Ga2AlAs2Sb in Pm, neutral Ga vacancy (site 4 of 4), periodic cell with 24 atoms; SCAN+rVV10; calculated HOMO-LUMO energy gap ΔE_HL: 0.000 eV
shcherbinaite (V2O5), Au incorporated on the vanadium sublattice, site fraction 1/8; PBE0; calculated HOMO-LUMO energy gap ΔE_HL: 1.667 eV; total magnetic moment per cell: 2 Bohr magnetons; largest single-site spin moment (m_max): 1.093 Bohr magnetons
Ag2CdGeSe2Te2 in C2, Zn incorporated on the Ag sublattice, site fraction 1/8; AM05; calculated HOMO-LUMO energy gap ΔE_HL: 0.000 eV
Cd2Hg8S5Se5 in P1; LDA; calculated HOMO-LUMO energy gap ΔE_HL: 0.000 eV